Crystal & Space group & Theory & Compression modulus [GPa] \\
\hline
Na2FeAlO4 & P21 & r²SCAN+U & 82 \\
Ti$_3$Ta$_5$C$_4$ & P2$_1$ & r²SCAN & 234 \\
TaRu4Al3 & Im-3m & r²SCAN & 240 \\
Ge$_2$Si$_2$O$_7$ & C2/c & r²SCAN & 105 \\
Y$_2$Ti$_2$Cu$_2$O & I4/mmm & r²SCAN & 110 \\
YRe$_4$P$_2$ & P4$_2$/mnm & r²SCAN & 269 \\
Ti$_2$ReCo$_2$Be & P4/mmm & PBEsol & 212 \\
PbMg$_2$O$_4$ & P4$_1$22 & r²SCAN & 131 \\
PdSn$_5$O$_{12}$ & P2/m & r²SCAN & 206 \\
Ta$_2$Ni$_3$Be & P6$_3$/mmc & r²SCAN & 225 \\
Zr$_2$OsZn & Fm-3m & r²SCAN & 161 \\
WNiP & P-62m & r²SCAN & 272 \\